Computed values

polar o-phase (Pca21) ZrO₂ (001) film with 6 layers of metal ions and vacuum on both sides, polar axis along c, 1×2 supercell (53 Å²) with 2 OH⁻ adsorbed on the positive surface and 2 H⁺ on the negative surface, 2 In substituting for Zr and 1 oxygen vacancy, dopants in the outermost cation layer of the positive polar surface | r2SCAN+rVV10 (remark: not checked against measurements; includes a lasting rearrangement of the host) | mean effective co-ordination number of indium 4.7 | average bond length d_avg at the In site 2.128 Å | average Bader effective charge of In 1.92 e | minimum In–In separation 3.65 Å | minimum In–oxygen vacancy separation 2.46 Å | average bond vector change in regions remote from the dopants 0.02 Å